First-principles data

We ran r²SCAN+rVV10 on a free-standing (001) film of 6 cation layers cut from monoclinic (P21/c) ZrO2 (1×2 cell, bare) (remark: not checked against measurements) and found that its vertical distance from cation layer 1 to cation layer 2, counted from the surface and averaged over the upper and lower faces is 2.634 angstrom, its vertical distance from cation layer 2 to cation layer 3, counted from the surface and averaged over the upper and lower faces is 2.638 angstrom and its vertical distance from cation layer 3 to cation layer 4, counted from the surface and averaged over the upper and lower faces is 2.641 angstrom.
When a free-standing θ-Al2O3(001) slab (C2/m) with 3 cation layers (orientation given in the axes of a 11.8 × 2.9 × 5.6 Å cell, both faces clean) is calculated with r²SCAN+rVV10 (remark: not checked against measurements), the distance between cation planes 1 and 2, counting from the side with the higher vacuum potential is 2.842 angstrom and the distance between cation planes 2 and 3, counting from the side with the higher vacuum potential is 2.629 angstrom.
We ran r²SCAN+rVV10 on a free-standing (001) film of 2 cation layers cut from polar orthorhombic (Pca21) Hf0.5Zr0.5O2 (polar axis c, Hf and Zr in alternate planes, in-plane lattice relaxed, with areas as cut, bare, faces named by its polarization as cut) (remark: not checked against measurements; the film left that phase as it relaxed, and what it became depends on the search) and found that its interplanar spacing of cation planes 1 and 2, indexed from the surface the polarization points toward is 2.402 angstrom.
When a free-standing (100) film of 6 cation layers cut from monoclinic (P21/c) HfO2 (with 4 H2O taken up on each face per 27 Å² cell) is calculated with r²SCAN+rVV10 (remark: not checked against measurements), the vertical distance from cation layer 1 to cation layer 2, counted from the surface and averaged over the upper and lower faces is 2.243 angstrom, the vertical distance from cation layer 2 to cation layer 3, counted from the surface and averaged over the upper and lower faces is 2.781 angstrom and the vertical distance from cation layer 3 to cation layer 4, counted from the surface and averaged over the upper and lower faces is 2.241 angstrom.
We ran r²SCAN+rVV10 on a freestanding (001)-oriented brookite (Pbca) TiO2 film 3 cation layers thick (orientation given in the axes of a 9.2 × 5.4 × 5.1 Å cell, both faces clean) (remark: not checked against measurements; it may have no barrier to the lower form; only metastable) and found that its vertical distance from cation layer 1 to cation layer 2, counted from the surface and averaged over the upper and lower faces is 2.544 angstrom.
We ran r²SCAN+rVV10 on a freestanding (001)-oriented film of GeO2 in the α-PbO2 structure (Pbcn, 2 cation layers thick) (orientation given in the axes of a 4.3 × 5.3 × 4.8 Å cell, both faces clean) (remark: not checked against measurements; the film left that phase as it relaxed, and what it became depends on the search) and found that its vertical distance from cation layer 1 to cation layer 2, counted from the surface and averaged over the upper and lower faces is 2.171 angstrom.
We ran r²SCAN+rVV10 on a free-standing (-201) film of 10 cation layers cut from β (C2/m) Ga2O3 (indexed on a 12.2 × 3.0 × 5.8 Å cell, bare) (remark: not checked against measurements) and found that its vertical distance from cation layer 1 to cation layer 2, counted from the surface and averaged over the upper and lower faces is 1.345 angstrom, its vertical distance from cation layer 2 to cation layer 3, counted from the surface and averaged over the upper and lower faces is 3.029 angstrom, its vertical distance from cation layer 3 to cation layer 4, counted from the surface and averaged over the upper and lower faces is 1.834 angstrom, its vertical distance from cation layer 4 to cation layer 5, counted from the surface and averaged over the upper and lower faces is 2.851 angstrom and its vertical distance from cation layer 5 to cation layer 6, counted from the surface and averaged over the upper and lower faces is 1.824 angstrom.
We ran r²SCAN+rVV10 on an isolated ZnO(10-10) slab of 6 cation planes built from the P6_3mc wurtzite phase (2 adsorbed HCl per face in a 2×1 cell (34 Å²)) (remark: not checked against measurements) and found that its vertical distance from cation layer 1 to cation layer 2, counted from the surface and averaged over the upper and lower faces is 2.901 angstrom, its vertical distance from cation layer 2 to cation layer 3, counted from the surface and averaged over the upper and lower faces is 2.808 angstrom and its vertical distance from cation layer 3 to cation layer 4, counted from the surface and averaged over the upper and lower faces is 2.802 angstrom.